We ran r²SCAN+rVV10 on the reaction Ru(chd)(CO)3 → Ru(chd)(CO)2* + CO* (Ru(chd)(CO)3 = tricarbonyl(1,3-cyclohexadiene)ruthenium) at a full inhibitor layer of bis(dimethylamino)dimethylsilane (bound by SiMe2(NMe2)2 → SiC6H17N2* + ½ H2; 1.9 per nm²) on bare (0001) face of ruthenium (1.57 nm² of surface per supercell) (remark: the inhibitors move aside, over an unknown barrier) and found that its shorter forming-or-breaking Ru-C distance at the TS is 2.58 Å and its larger reactive Ru-C separation at the transition state is 3.00 Å.
We ran r²SCAN+rVV10 on the reaction Ru(dmbd)(CO)3 → Ru(dmbd)(CO)2* + CO* (Ru(dmbd)(CO)3 = tricarbonyl(2,3-dimethylbutadiene)ruthenium) at a full inhibitor layer of pyridine (bound by pyridine → C5H4N* + ½ H2; 4.5 per nm²), less one molecule per cell, on clean TiN(100) (1.78 nm² of surface per supercell) and found that its length of the reacting Ru–C bond in the transition-state structure is 3.23 Å and its length of the reacting C–Ti bond in the transition-state structure is 4.68 Å.
When the reaction Ru(tmm)(CO)3 → Ru(tmm)(CO)2* + CO* (Ru(tmm)(CO)3 = tricarbonyl(trimethylenemethane)ruthenium) at a full inhibitor layer of butanal (bound by butanal → C4H7O* + ½ H2; 4.0 per nm²), less one molecule per cell, on bare (110) face of tungsten (1.48 nm² of surface per supercell) is calculated with r²SCAN+rVV10 (remark: the inhibitors move aside, over an unknown barrier), the length of the reacting Ru–C bond in the transition-state structure is 1.95 Å, the length of the reacting Ru–W bond in the transition-state structure is 2.65 Å and the length of the reacting C–W bond in the transition-state structure is 2.47 Å.
When the reaction Ru(tmm)(CO)3 → Ru(tmm)(CO)2* + CO* (Ru(tmm)(CO)3 = tricarbonyl(trimethylenemethane)ruthenium) at a full inhibitor layer of pyridine (bound by pyridine → C5H4N* + ½ H2; 4.7 per nm²) on bare Cu(111) (1.48 nm² cell) is calculated with r²SCAN+rVV10 (remark: a surface atom is drawn up, over an unknown barrier; an unconfirmed saddle), the length of the reacting Ru–C bond in the transition-state structure is 2.84 Å and the length of the reacting C–Cu bond in the transition-state structure is 1.86 Å.